First-principles data

When a Zn atom (neighbours O at 1.98, 1.99 and 2.00 Å; H at 1.71 Å; nearest metal Zn at 3.00 Å; 1.71 Å from the defect) at an O vacancy holding one H (charge -1; as H on metal; the missing O was bonded to 4 Zn; nearest metals Zn at 1.8 Å, Zn at 1.9 Å, Zn at 2.4 Å, Zn at 2.6 Å and Zn at 3.2 Å) in a-In-Zn-O (cation ratio In:Zn = 1:5) is calculated with DFT-r2SCAN (remark: such values missed their lab check; a learned potential made the glass; it may ionize in a larger cell; metals trap two of the electrons, and in HSE06 such forms are almost never as stable as charge +1), the C_Q (e²qQ/h) of ⁶⁷Zn is -12.5 MHz and the EFG tensor asymmetry is 0.51.
We ran LAK on r2SCAN geometries on a Zn atom (bonded to 5 O; 3.58 Å from the defect) at an O vacancy holding one H (charge +1; as H on metal; the missing O was bonded to 3 Ga; nearest metals Ga at 1.9 Å, Ga at 2.4 Å, Ga at 2.6 Å, Ga at 3.0 Å and Zn at 3.3 Å) in a-Ga-Zn-O (cation ratio Ga:Zn = 2:1) (remark: such values missed their lab check; a learned potential made the glass; includes a lasting rearrangement of the glass) and found that its C_Q (e²qQ/h) of ⁶⁷Zn is 29.8 MHz.
When a Zn atom (bonded to 5 O; 3.59 Å from the defect) at interstitial H (charge -1; as a hydroxyl; nearest metals In at 2.5 Å, Ga at 2.5 Å, Ga at 2.6 Å, Zn at 2.6 Å and In at 3.1 Å) in underdense amorphous InGaZnO4 of density 5.53 g/cm³ is calculated with HSE06 on r2SCAN geometries (remark: such values missed their lab check; a learned potential made the glass; metals trap two of the electrons, and in HSE06 such forms are almost never as stable as charge +1; includes a lasting rearrangement of the glass), the C_Q (e²qQ/h) of ⁶⁷Zn is -24.7 MHz.
When a Zn atom (bonded to 4 O; 2.77 Å from the defect) at interstitial H (charge +1; as a hydroxyl; nearest metals Ga at 2.3 Å, Zn at 2.5 Å, In at 2.7 Å, Ga at 2.7 Å and Zn at 2.8 Å) in amorphous InGaZnO_x (In/Ga/Zn molar ratio 2/1/1) is calculated with HSE06 on r2SCAN geometries (remark: such values missed their lab check; a learned potential made the glass), the C_Q (e²qQ/h) of ⁶⁷Zn is -31.3 MHz.
When a Zn atom (bonded to 4 O; 3.28 Å from the defect) at interstitial H (charge -1; as H on metal; nearest metals Ga at 1.6 Å, Zn at 2.0 Å, Zn at 2.1 Å, Zn at 3.2 Å and Zn at 3.3 Å) in amorphous InGaZnO_x (In/Ga/Zn molar ratio 1/3/6) is calculated with LAK on r2SCAN geometries (remark: such values missed their lab check; a learned potential made the glass; usually not the lowest form at this charge), the C_Q (e²qQ/h) of ⁶⁷Zn is 19.1 MHz.
We ran DFT-r2SCAN on a Zn atom (neighbours O at 1.96, 1.99 and 2.01 Å; H at 1.75 Å; nearest metal Zn at 3.23 Å; 1.75 Å from the defect) at an O vacancy holding one H (charge +1; as H on metal; the missing O was bonded to 1 In, 1 Ga and 2 Zn; nearest metals Zn at 1.9 Å, In at 2.0 Å, Ga at 2.9 Å, Zn at 3.5 Å and Zn at 3.6 Å) in amorphous In-Ga-Zn oxide (In:Ga:Zn = 5:1:6) (remark: such values missed their lab check; a learned potential made the glass; includes a lasting rearrangement of the glass) and found that its C_Q (e²qQ/h) of ⁶⁷Zn is -20.4 MHz and its EFG tensor asymmetry is 0.69.
When a Zn atom (bonded to 5 O; 3.59 Å from the defect) at an O vacancy (charge +2; the missing O was bonded to 2 Ga and 1 Zn; nearest metals Ga at 2.1 Å, Zn at 2.4 Å, Zn at 3.1 Å, Ga at 3.2 Å and Zn at 3.5 Å) in amorphous InGaZnO_x (In/Ga/Zn molar ratio 1/1/2) is calculated with HSE06 on r2SCAN geometries (remark: such values missed their lab check; a learned potential made the glass; the sign means little, as η is near 1), the C_Q (e²qQ/h) of ⁶⁷Zn is -18.9 MHz.
When a Zn atom (bonded to 5 O at 2.02 to 2.22 Å) (the higher in coupling of 2 such) in amorphous InGaZnO_x (In/Ga/Zn molar ratio 4/1/1) (defect-free quenched configuration #4) is calculated with DFT-r2SCAN (remark: such values missed their lab check; a learned potential made the glass), the C_Q (e²qQ/h) of ⁶⁷Zn is 15.8 MHz and the EFG tensor asymmetry is 0.48.
We ran LAK on r2SCAN geometries on a Zn atom (bonded to 3 O and 1 H; to 4 O without the defect; 1.95 Å from the defect) at an O vacancy holding two H (charge 0; as two H on metals; the missing O was bonded to 1 In and 3 Zn; nearest metals Zn at 1.9 Å, Zn at 2.1 Å, Zn at 2.3 Å, In at 2.6 Å and Zn at 3.1 Å) in amorphous InGaZnO_x (In/Ga/Zn molar ratio 1/1/4) (remark: such values missed their lab check; a learned potential made the glass) and found that its C_Q (e²qQ/h) of ⁶⁷Zn is 37.9 MHz.
When a Zn atom (bonded to 5 O; 3.67 Å from the defect) at an O vacancy holding one H (charge +1; as H on metal; the missing O was bonded to 2 In and 1 Ga; nearest metals In at 2.0 Å, In at 2.4 Å, Ga at 2.4 Å, Ga at 3.2 Å and Zn at 3.5 Å) in amorphous InGaZnO_x (In/Ga/Zn molar ratio 3/1/2) is calculated with LAK on r2SCAN geometries (remark: such values missed their lab check; a learned potential made the glass), the C_Q (e²qQ/h) of ⁶⁷Zn is 29.0 MHz.
We ran HSE06 on r2SCAN geometries on a Zn atom (bonded to 4 O at 1.89 to 2.16 Å) in amorphous InGaZnO_x (In/Ga/Zn molar ratio 2/1/3) (defect-free quenched configuration #1) (remark: such values missed their lab check; a learned potential made the glass) and found that its C_Q (e²qQ/h) of ⁶⁷Zn is 34.6 MHz.
We ran LAK on r2SCAN geometries on a Zn atom (bonded to 4 O; 3.75 Å from the defect) at an O vacancy (charge +2; the missing O was bonded to 4 Zn; nearest metals Zn at 2.4 Å, Zn at 2.5 Å, Zn at 2.5 Å, Zn at 2.7 Å and Zn at 3.6 Å) in amorphous Ga-Zn oxide (Ga:Zn = 1:5) (remark: such values missed their lab check; a learned potential made the glass) and found that its C_Q (e²qQ/h) of ⁶⁷Zn is 29.8 MHz.